Calculated properties

Calculations on the sodium lead osmium oxide NaPb₂OsO₆ [P2₁/c, #14] with r2SCAN yield a plasma frequency ω_p of 1.54 eV, a Fermi-surface rms average of v_F of 2.06 ×10⁵ m/s, a figure of merit ρ_0λ of 46.4 ×10⁻¹⁶ Ω m², a min. plasma freq. of 1.40 eV, a maximum plasma frequency of 1.67 eV and a resistivity–mean free path product along the best axis of 39.7 ×10⁻¹⁶ Ω m².

With r2SCAN, we obtain for the Cu-In-Ga compound Cu₂InGa₂ [P6₃/mmc, #194] a maximum ρλ over the transport axes of 10.7 ×10⁻¹⁶ Ω m².

Calculations on the rubidium bismuth plutonium telluride Rb₂BiPuTe₄ [P2/m, #10] with r2SCAN+rVV10 yield a mean Bader charge on rubidium atoms of 0.78 e, a mean Bader charge on bismuth atoms of 0.91 e, a mean Bader charge on plutonium atoms of 1.63 e and a mean Bader charge on tellurium atoms of -1.02 e.

With r2SCAN, we obtain for the Nb-Ni-Al compound NbNiAl₂ [P4/mmm, #123] a minimum Ni–Al interatomic distance of 2.47 Å and a nearest-neighbour Nb–Nb distance of 2.86 Å.

Calculations on ZrSe₂S [P2₁/m, #11] with r2SCAN+rVV10 yield an electron effective mass m* of 0.33 m₀.

Calculations on NaLiRhF5 [C2/c] with r2SCAN shifted to the HSE06 gap yield a direct absorption onset at α = 1 μm⁻¹ of 4.23 eV, a computed absorption onset energy minus bandgap of 0.54 eV, a direct absorption onset at α = 10 μm⁻¹ of 4.31 eV, an absorption coefficient at 589 nm from direct transitions of 0.00 per μm and an ideal PCE at 0.5 μm absorber thickness (direct transitions only) of 0.1 %.

Calculations on Cs2NpBr4Cl2 [C2/m] with r2SCAN+U yield an electric field gradient V_zz at Cs of -0.84 ×10²¹ V/m², a (V_xx − V_yy)/V_zz at the Cs site of 0.22, a magnitude of C_Q(Cs) of 0.070 MHz, a highest NQR transition frequency for Cs of 0.015 MHz, an electric field gradient V_zz at Br of 11.1 ×10²¹ V/m² and a (V_xx − V_yy)/V_zz at the Br site of 0.31.

With r2SCAN, we obtain for Ti₆GeSb₂ [P6̄2m, #189] a formation enthalpy of -0.61 eV atom⁻¹.

With r2SCAN+rVV10, we obtain for SbAs [R3m, #160] a rigidity modulus of 29.7 GPa, a modulus of elasticity of 72.9 GPa, a Poisson ratio of 0.23, a density of 6.31 g cm⁻³, a bulk modulus of 38.1 GPa and an elastic anisotropy index Aᵁ of 3.0. Measurements on SbAs (hexagonal, R-3m) find a density of 6 g/cm³ (298 K).

With r2SCAN, we obtain for the potassium lithium lead oxide K₃LiPb₃O₈ [R3̄m, #166] a bulk modulus K of 71 GPa.

Calculations on GdFe(CN)6·4H2O [Cmcm] with r2SCAN+rVV10 yield a site-averaged Gd spin moment (incl. induced contributions) of 7 μB and a site-averaged Fe spin moment (incl. induced contributions) of 1 μB.

Calculations on CuInHfTe₂S [Cmcm, #63] with r2SCAN yield an electric field gradient V_zz at Te of 11.4 ×10²¹ V/m², a (V_xx − V_yy)/V_zz at the Te site of 0.19, an electric field gradient V_zz at S of 2.57 ×10²¹ V/m², a (V_xx − V_yy)/V_zz at the S site of 0.11, a magnitude of C_Q(S) of 4.31 MHz and a highest NQR transition frequency for S of 2.16 MHz.

With r2SCAN, we obtain for the La-In-Ga compound La₈InGa₂ [Immm, #71] an average Bader volume of La of 30.0 Å³, an average Bader volume of In of 39.6 Å³ and an average Bader volume of Ga of 32.5 Å³.

Calculations on the titanium chromium cobalt germanide Ti₄CrCo₁₀Ge₅ [R3̄m, #166] with r2SCAN yield a computed total gap width in the non-metallic spin channel of 1.23 eV.

Calculations on MnCo2Pt8 [C2/m] with r2SCAN yield a plasma frequency ω_p of 3.50 eV, a Fermi-surface rms average of v_F of 3.13 ×10⁵ m/s, a figure of merit ρ_0λ of 15.1 ×10⁻¹⁶ Ω m², a min. plasma freq. of 3.36 eV, a maximum plasma frequency of 3.66 eV and a resistivity–mean free path product along the best axis of 13.8 ×10⁻¹⁶ Ω m².

Calculations on the magnesium rhodium palladium boride Mg₂Rh₅PdB₂ [P4/mbm, #127] with r2SCAN yield a reflectivity (450 nm) of 53 %, a reflectivity (550 nm) of 61 %, a reflectivity (633 nm) of 63 % and a reflectivity (650 nm) of 63 %.